First-principles data

GW (G0W0 from r2SCAN) predicts that 3R-InCuO₂ has a calculated band gap Eg of 1.8 eV.